Simulation summary

[HSE06] SrBiAsO5 (P-1, no. 2), neutral vacant As site, relative to the pure elements, supercell of 32 atoms: defect formation energy = 8.17 eV
[PBEsol] MgCdZn2O4 (I-4), neutral Mg vacancy, 32-atom cell, from the pure elements: defect formation energy = 7.95 eV